Calculated properties

We ran DFT-HSE06 on CaRhCoP2 in I-4m2 and found that its density of states within about 0.4 eV of the Fermi level is 0.319 states/eV per atom, its spin polarisation near the Fermi level is 16.51 % and its largest spin moment on one atom is 1.502 μB.
We ran r2SCAN+rVV10+SOC on a Zn_Si center in SrAgCuSi2 in I-4m2 (1 in every 10 substituted) and found that its density of states within about 0.4 eV of the Fermi level is 0.333 states/eV per atom.
When Co substituting for Ir in IrPd7 in Fm-3m (1 in 4) is calculated with DFT (LDA) (remark: doubtful), the density of states within about 0.4 eV of the Fermi level is 1.708 states/eV per atom.
We ran DFT-HSE06 on a neutral Si_Ge center in ordered CoNiGe0.5Si1.5 in Pm (supercell size: 32 atoms) and found that its density of states within about 0.4 eV of the Fermi level is 0.197 states/eV per atom.
We ran mBEEF on SrMgPd in Pnma and found that its density of states within about 0.4 eV of the Fermi level is 0.423 states/eV per atom.
We ran r2SCAN+D3(BJ) on a neutral Vac_Ag center in CaAg2ZnF8 in C2/m (supercell size: 24 atoms) and found that its density of states within about 0.4 eV of the Fermi level is 0.305 states/eV per atom.
When Sr2Mg2Zn3AuGa4 in Cm is calculated with DFT-r2SCAN, the density of states within about 0.4 eV of the Fermi level is 0.361 states/eV per atom and the energy of mixing from SrMgZn2Ga2 and SrMgAu2Ga2 in the P-3m1 structure is 1.789 meV/atom.
We ran MS-PBEl on Ni substituting for Co (6-fold site) in Hf4Co7Ge6 in Im-3m (7.14% Ni) and found that its density of states within about 0.4 eV of the Fermi level is 0.535 states/eV per atom.
We ran DFT-r2SCAN on a Ti_Zr center (site 4 of 4) in Zr4VCN4 in Cm (1 in every 12 substituted) and found that its density of states within about 0.4 eV of the Fermi level is 0.395 states/eV per atom.
When a neutral Ir_i center in Ba2Rh3IrSn4 in P-4m2 (supercell size: 30 atoms) is calculated with GAM, the density of states within about 0.4 eV of the Fermi level is 0.601 states/eV per atom.
We ran HSE03 on ScZr3O in Pm-3m and found that its density of states within about 0.4 eV of the Fermi level is 0.787 states/eV per atom.
When an In_Cu center in auricupride (AuCu3) (1 in every 24 substituted) is calculated with r2SCAN+rVV10+SOC, the density of states within about 0.4 eV of the Fermi level is 0.296 states/eV per atom.
When a W_Ga center in MAX-phase Ti2GaN (1 in every 8 substituted) is calculated with DFT-PBEsol, the density of states within about 0.4 eV of the Fermi level is 0.463 states/eV per atom.
When a La_Sr center in SrYGa4 in I-4m2 (1 in every 5 substituted) is calculated with HISS, the density of states within about 0.4 eV of the Fermi level is 0.419 states/eV per atom.
We ran r2SCAN+rVV10 on a Pd_Ni center (site 1 of 2) in Hf2ZrNi2Si3 in C2/m (1 in every 12 substituted) and found that its density of states within about 0.4 eV of the Fermi level is 0.482 states/eV per atom.
We ran DFT-r2SCAN on a neutral Vac_Co center in IrCo in I4_1/amd (supercell size: 36 atoms) and found that its density of states within about 0.4 eV of the Fermi level is 1.128 states/eV per atom, its spin polarisation near the Fermi level is -23.61 % and its largest spin moment on one atom is 1.863 μB.
When a Sb_Te center (site 3 of 3) in ordered Hf0.75Zr0.25S1.25Te0.75 in P3m1 (1 in every 12 substituted) is calculated with rVV10, the density of states within about 0.4 eV of the Fermi level is 0.254 states/eV per atom.
When Co substituting for Ni in Hf3Fe2Ni in P4/mmm (1 in 4) is calculated with DFT-HSE06, the density of states within about 0.4 eV of the Fermi level is 0.450 states/eV per atom.
We ran HSE12s on FePd8Cu2 in C2/m (remark: doubtful: the cells may be in different spin or electronic states, so their differences needn't come from the stated change) and found that its density of states within about 0.4 eV of the Fermi level is 0.354 states/eV per atom, its spin polarisation near the Fermi level is -49.41 % and its largest spin moment on one atom is 4.066 μB.
We ran DFT-r2SCAN on a neutral Vac_Zn center in TiCoNiZn in F-43m (supercell size: 32 atoms) and found that its density of states within about 0.4 eV of the Fermi level is 0.701 states/eV per atom.
When a Cl_Se center in Zr3Ti3CoSe2 in P-62m (8.33% Cl substitution) is calculated with HSEsol, the density of states within about 0.4 eV of the Fermi level is 0.476 states/eV per atom.
When Co3Ga2Al in P4/mmm is calculated with DFT-HSE06, the density of states within about 0.4 eV of the Fermi level is 0.329 states/eV per atom.
We ran DFT-r2SCAN on a Ga_Si center (site 2 of 2) in ordered Ti5Ge1.5Si1.5 in Amm2 (1 in every 6 substituted) and found that its density of states within about 0.4 eV of the Fermi level is 0.647 states/eV per atom.
When Ta2Nb3VC3 in P3m1 is calculated with r2SCAN+SOC, the density of states within about 0.4 eV of the Fermi level is 0.372 states/eV per atom.
When Ag2In in Pnma is calculated with BEEF-vdW, the density of states within about 0.4 eV of the Fermi level is 0.297 states/eV per atom.
We ran r2SCAN+SOC on Sn substituting for Al (site 1 of 2) in Ba2Al3 in P-1 (1 in 18) and found that its density of states within about 0.4 eV of the Fermi level is 0.547 states/eV per atom.
We ran DFT-HSE06 on a neutral Mo vacancy (site 1 of 2) in WMo4N5 in P-6m2 (40-atom cell) (remark: doubtful: the cells may differ in a second way, such as a distortion that only some of them made, so their differences needn't come from the stated change) and found that its density of states within about 0.4 eV of the Fermi level is 0.331 states/eV per atom.
We ran r2SCAN+SOC on a neutral Ti_Mo center (site 2 of 2) in Ti2SiMoC4 in P3m1 (supercell size: 48 atoms) and found that its density of states within about 0.4 eV of the Fermi level is 0.361 states/eV per atom.
We ran DFT-r2SCAN on a Ti_Y center (17-fold site) in YSi3 in I4/mmm (1 in every 8 substituted) and found that its density of states within about 0.4 eV of the Fermi level is 0.384 states/eV per atom.
When HfRu2In in P4/mmm is calculated with r2SCAN+D3(BJ)-ATM, the density of states within about 0.4 eV of the Fermi level is 0.621 states/eV per atom.
We ran DFT-PBEsol on Y3ZnAl2 in P4/mmm and found that its density of states within about 0.4 eV of the Fermi level is 0.590 states/eV per atom.
We ran DFT-HSE06 on a neutral Y_i center in La2Y2O in P4/mmm (supercell size: 30 atoms) and found that its density of states within about 0.4 eV of the Fermi level is 0.752 states/eV per atom.